{"compound": "MnSrRb2Br6", "space_group": "#225", "method": "r2SCAN+U+rVV10", "Rb 4p orbital occupancy per atom": 6.0, "Rb 4p-band center vs. VBM (occupied states) [eV]": -9.81, "Mn 3d orbital occupancy per atom": 5.2, "Mn 3d-band center vs. VBM (occupied states) [eV]": -2.85, "Br 4p orbital occupancy per atom": 5.7, "Br 4p-band center vs. VBM (occupied states) [eV]": -1.41}
{"compound": "GaPt4Nb9", "space_group": "#140", "method": "DFT (r2SCAN)", "Ga 4p orbital occupancy per atom": 2.4, "Ga 4p-band center vs. EF (occupied states) [eV]": -2.92}
{"compound": "Pb2Ba3SbO9", "space_group": "#2", "method": "DFT (r2SCAN)", "Ba 5p orbital occupancy per atom": 5.9, "Ba 5p-band center vs. EF (occupied states) [eV]": -12.28, "Pb 6s orbital occupancy per atom": 1.1, "Pb 6s-band center vs. EF (occupied states) [eV]": -7.66, "Pb 6p orbital occupancy per atom": 0.9, "Pb 6p-band center vs. EF (occupied states) [eV]": -4.88}
{"compound": "HgCdTe2", "space_group": "P-4m2", "method": "r2SCAN+rVV10", "Hg 5d orbital occupancy per atom": 10, "Hg 5d-band center vs. VBM (occupied states) [eV]": -6.83, "Cd 4d orbital occupancy per atom": 10, "Cd 4d-band center vs. VBM (occupied states) [eV]": -8.52, "Te 5s orbital occupancy per atom": 1.9, "Te 5s-band center vs. VBM (occupied states) [eV]": -11.10}
{"compound": "Al3RhCa3Si2", "space_group": "#189", "method": "DFT (r2SCAN)", "Rh 4d orbital occupancy per atom": 8.6, "Rh 4d-band center vs. EF (occupied states) [eV]": -2.16, "Al 3p orbital occupancy per atom": 2.4, "Al 3p-band center vs. EF (occupied states) [eV]": -2.96, "Si 3p orbital occupancy per atom": 3.6, "Si 3p-band center vs. EF (occupied states) [eV]": -2.06}
{"compound": "Pd5Sc4La", "space_group": "#123", "method": "DFT (r2SCAN)", "La 5d orbital occupancy per atom": 2.2, "La 5d-band center vs. EF (occupied states) [eV]": -1.97, "La 4f orbital occupancy per atom": 0.2, "La 4f-band center vs. EF (occupied states) [eV]": -1.80, "Sc 3d orbital occupancy per atom": 1.7, "Sc 3d-band center vs. EF (occupied states) [eV]": -2.46}
{"compound": "Sb6O13", "space_group": "Imm2", "method": "DFT (r2SCAN)", "Sb 5s orbital occupancy per atom": 1.0, "Sb 5s-band center vs. VBM (occupied states) [eV]": -7.29, "Sb 5p orbital occupancy per atom": 1.2, "Sb 5p-band center vs. VBM (occupied states) [eV]": -4.50, "O 2p orbital occupancy per atom": 5.0, "O 2p-band center vs. VBM (occupied states) [eV]": -2.73}
{"compound": "UO2Cl2", "space_group": "#62", "method": "DFT (r2SCAN)", "U 6d orbital occupancy per atom": 1.7, "U 6d-band center vs. VBM (occupied states) [eV]": -3.07, "U 5f orbital occupancy per atom": 2.7, "U 5f-band center vs. VBM (occupied states) [eV]": -1.93, "O 2p orbital occupancy per atom": 4.3, "O 2p-band center vs. VBM (occupied states) [eV]": -2.88}
{"compound": "LaSnOSe2", "space_group": "P4/nmm", "method": "r2SCAN+rVV10", "La 5d orbital occupancy per atom": 1.3, "La 5d-band center vs. EF (occupied states) [eV]": -2.88, "La 4f orbital occupancy per atom": 0.2, "La 4f-band center vs. EF (occupied states) [eV]": -2.01, "Sn 5s orbital occupancy per atom": 1.6, "Sn 5s-band center vs. EF (occupied states) [eV]": -6.67}
{"compound": "InRh5La2B2", "space_group": "#127", "method": "DFT (r2SCAN)", "In 5s orbital occupancy per atom": 1.1, "In 5s-band center vs. EF (occupied states) [eV]": -6.24, "In 5p orbital occupancy per atom": 2.2, "In 5p-band center vs. EF (occupied states) [eV]": -2.76, "B 2p orbital occupancy per atom": 2.3, "B 2p-band center vs. EF (occupied states) [eV]": -3.98}
{"compound": "K3CmF8", "space_group": "#139", "method": "DFT (r2SCAN)", "F 2p orbital occupancy per atom": 5.5, "F 2p-band center vs. VBM (occupied states) [eV]": -1.62}
{"compound": "La5B2N6", "space_group": "C2/m", "method": "DFT (r2SCAN)", "La 5d orbital occupancy per atom": 1.4, "La 5d-band center vs. EF (occupied states) [eV]": -2.89, "La 4f orbital occupancy per atom": 0.2, "La 4f-band center vs. EF (occupied states) [eV]": -2.28, "B 2p orbital occupancy per atom": 1.6, "B 2p-band center vs. EF (occupied states) [eV]": -4.43}
{"compound": "EuSi6", "space_group": "#63", "method": "DFT (r2SCAN)", "Eu 5d orbital occupancy per atom": 1.6, "Eu 5d-band center vs. EF (occupied states) [eV]": -4.84, "Eu 4f orbital occupancy per atom": 6.9, "Eu 4f-band center vs. EF (occupied states) [eV]": -0.73, "Si 3p orbital occupancy per atom": 2.8, "Si 3p-band center vs. EF (occupied states) [eV]": -4.53}
{"compound": "TmHg", "space_group": "Pm-3m", "method": "DFT (r2SCAN)", "Tm 5d orbital occupancy per atom": 2.4, "Tm 5d-band center vs. EF (occupied states) [eV]": -2.37, "Hg 5d orbital occupancy per atom": 9.8, "Hg 5d-band center vs. EF (occupied states) [eV]": -7.94}
{"compound": "C8H20N4P2S2", "space_group": "P21/c", "method": "r2SCAN+rVV10", "C 2p orbital occupancy per atom": 3.2, "C 2p-band center vs. VBM (occupied states) [eV]": -5.35, "H 1s orbital occupancy per atom": 0.6, "H 1s-band center vs. VBM (occupied states) [eV]": -5.48, "P 3p orbital occupancy per atom": 1.7, "P 3p-band center vs. VBM (occupied states) [eV]": -5.28}
{"compound": "InZn8Ni4", "space_group": "#139", "method": "DFT (r2SCAN)", "Ni 3d orbital occupancy per atom": 9.1, "Ni 3d-band center vs. EF (occupied states) [eV]": -1.83, "Zn 3d orbital occupancy per atom": 10, "Zn 3d-band center vs. EF (occupied states) [eV]": -7.62, "In 5s orbital occupancy per atom": 1.6, "In 5s-band center vs. EF (occupied states) [eV]": -5.98}
{"compound": "MgBiO2F", "space_group": "#11", "method": "DFT (r2SCAN)", "F 2p orbital occupancy per atom": 5.8, "F 2p-band center vs. VBM (occupied states) [eV]": -2.94}
{"compound": "Y3GaSi", "space_group": "Cmmm", "method": "DFT (r2SCAN)", "Y 4d orbital occupancy per atom": 2.0, "Y 4d-band center vs. EF (occupied states) [eV]": -1.65, "Ga 4s orbital occupancy per atom": 1.1, "Ga 4s-band center vs. EF (occupied states) [eV]": -6.32, "Ga 4p orbital occupancy per atom": 2.5, "Ga 4p-band center vs. EF (occupied states) [eV]": -1.71}
{"compound": "Sc8Te", "space_group": "#139", "method": "DFT (r2SCAN)", "Sc 3d orbital occupancy per atom": 1.9, "Sc 3d-band center vs. EF (occupied states) [eV]": -0.92, "Te 5s orbital occupancy per atom": 1.7, "Te 5s-band center vs. EF (occupied states) [eV]": -12.88, "Te 5p orbital occupancy per atom": 4.6, "Te 5p-band center vs. EF (occupied states) [eV]": -4.80}
{"compound": "BiRh3H", "space_group": "#221", "method": "DFT (r2SCAN)", "H 1s orbital occupancy per atom": 1.1, "H 1s-band center vs. EF (occupied states) [eV]": -7.80}
{"compound": "GaZn2Y", "space_group": "#38", "method": "DFT (r2SCAN)", "Y 4d orbital occupancy per atom": 2.6, "Y 4d-band center vs. EF (occupied states) [eV]": -2.37, "Zn 3d orbital occupancy per atom": 9.9, "Zn 3d-band center vs. EF (occupied states) [eV]": -7.62, "Ga 4s orbital occupancy per atom": 1.2, "Ga 4s-band center vs. EF (occupied states) [eV]": -6.84}
{"compound": "RhLa3Ge2", "space_group": "#62", "method": "DFT (r2SCAN)", "La 5d orbital occupancy per atom": 2.0, "La 5d-band center vs. EF (occupied states) [eV]": -2.00, "La 4f orbital occupancy per atom": 0.2, "La 4f-band center vs. EF (occupied states) [eV]": -1.52, "Rh 4d orbital occupancy per atom": 8.3, "Rh 4d-band center vs. EF (occupied states) [eV]": -2.55}
{"compound": "C10H4Fe2O7S", "space_group": "P-1", "method": "r2SCAN+rVV10", "O 2p orbital occupancy per atom": 4.4, "O 2p-band center vs. VBM (occupied states) [eV]": -5.83, "S 3p orbital occupancy per atom": 4.2, "S 3p-band center vs. VBM (occupied states) [eV]": -2.81}
{"compound": "NbAgRb2Te4", "space_group": "#70", "method": "r2SCAN+rVV10", "Te 5s orbital occupancy per atom": 1.8, "Te 5s-band center vs. VBM (occupied states) [eV]": -10.37, "Te 5p orbital occupancy per atom": 4.6, "Te 5p-band center vs. VBM (occupied states) [eV]": -1.80}